Calculations on gaseous Zr(NHMe)(OMe)3⁻ (doublet, anion of: trimethoxo(methylamido)zirconium) with ωB97X-D3(BJ) (remark: the ion is at best metastable) yield a largest O-Zr-O angle of 162 degrees.

With ωB97X-D3(BJ), we obtain for gaseous Zr(OMe)4(CO) (name: carbonyltetramethoxozirconium) a largest O-Zr-O angle of 113 degrees.